Simulation summary

zinc-blende AlP in F-43m, Co on Al's site, charge -1, 3 unpaired electrons; HSE06; on-site IFC of Co (isotropic) 9.5 eV/Å²
a-C:H with 36 at.% H (modeled as C96H54), one Ne atom, guest in the most stable position of one cell, its centre 2.42 Å from the nearest atom of the empty glass, nearest guest–host pair Ne–H at 2.48 Å; PBE0-D3(BJ) on r2SCAN+rVV10 geometries (remark: not checked against measurements; the glass is a bond-switching model); E(host + dissolved gas) − E(host) − E(free gas) -0.04 eV
Hf2Hg in I4/mmm; RPBE (remark: the lattice has imaginary phonons at 295 K in one or more functionals); unit-cell parameter a 3.363 Å; cell length c 11.923 Å; vs experiment: a = 3.345, c = 11.496 Å (MoSi2 type)
Pt lattice-matched in-plane to an Ag(100) substrate; PBEsol (remark: the same calculation in r2SCAN+rVV10 missed its lab check on wetting); layer 1 addition energy per atom, relative to the equilibrium bulk metal (negative: wets) 0.68 eV; layer 2 addition energy per atom, relative to the equilibrium bulk metal 0.07 eV; layer 3 addition energy per atom, relative to the equilibrium bulk metal -0.03 eV; Δγ for the first monolayer, bulk-metal reference 1.32 J m-2; energy cost per atom of placing the first monolayer in the second layer, with the substrate's top layer above it -0.58 eV
4H-SiC in P63mc, Na on Si's site, on the 2a site with 4 C neighbours at a mean 1.88 Å; r2SCAN with HSE06 band edges (remark: such peaks were too low in GaN); free-to-bound emission peak (radiative hole capture, initial q = -1) 1.28 eV
Si(110) with a single hydrogen atom chemisorbed on each first-layer silicon atom, etch step (*Si)(*SiH)SiF2 + HF(g) → (*Si)SiF3 + *SiH2 (HF breaking the Si-Si chain bond; once the site has reacted with 1 HF), A_cell = 1.25 nm²; r2SCAN+rVV10; Si-F distance at the transition state (a bond that the reaction forms) 1.91 Å; Si-H distance at the transition state (a bond that the reaction forms) 1.83 Å; fluorine–hydrogen separation in the transition state for the bond that breaks 1.14 Å; scissile Si–Si bond length in the transition-state geometry 2.68 Å; lower limit of the transition-state imaginary vibrational frequency 850 cm⁻¹
Zr(NMe2)4 adsorbed on Si0.5Ge0.5(100)-(2×1), with one H on each dimer atom, non-dissociative adsorption, θ = 0.82 nm⁻²; r2SCAN+rVV10 (remark: not checked against measurements; one random arrangement of the alloy); Ead (negative values indicate attraction to the surface) -0.69 eV
the reaction Ru(cyclo[CH2CHCHCHCHCH])(C6H6)* → Ru(C6H6)* + cyclo[CH2CHCHCHCHCH]* on Ru(10-15); optB88-vdW//rev-vdW-DF2 (remark: this method puts whole depositions too far uphill); ΔE_rxn (species adsorbed separately) -0.54 eV
the reaction SiBrCl2* → SiBrCl* + Cl* on Si-terminated TaSi2(10-12); RPBE//rev-vdW-DF2 (remark: not checked against measurements); ΔE_rxn (species adsorbed separately) -0.22 eV
a-SiO2 with an OH site density of 4.1 sites/nm², reaction Ru(chd)(CO)3 → Ru(chd)(CO)2* + CO (Ru(chd)(CO)3 = tricarbonyl(1,3-cyclohexadiene)ruthenium) at a full inhibitor layer of (dimethylamino)trimethylsilane (bound by SiMe3(NMe2) + H* → SiC3H9* + C2H7N; 2.8 per nm²), in-plane cell area 1.45 nm², pressure of the gas 10 Pa; transition-state theory on rev-vdW-DF2//r2SCAN+rVV10 (remark: not checked against measurements; a product has no bond to the surface, and might desorb; from a constrained structure, not a true saddle; one patch of a glass that a learned potential made; the slab has a lower form; with estimated vibrations); log₁₀ of the net reaction rate per surface site (s⁻¹) at 150 °C, side reactions ignored -22.4; log₁₀ of the net reaction rate per surface site (s⁻¹) at 250 °C, side reactions ignored -18.2; log₁₀ of the net reaction rate per surface site (s⁻¹) at 350 °C, side reactions ignored -15.3
monoclinic ZrO2 in P21/c, As on O's site, charge -1, on the O site with 3 Zr at 2.05 to 2.16 Å; r2SCAN; Bader effective charge of an individual Zr atom at a distance of 5.0 Å from the defect center 2.65 e
electron-attachment-induced fragmentation of vapor-phase Cl2O into ClO⁻ and neutral Cl; B2GP-PLYP-D3(BJ)//ωB97X-D3(BJ) (remark: not checked against measurements); thermochemical threshold Eth(0 K) -0.88 eV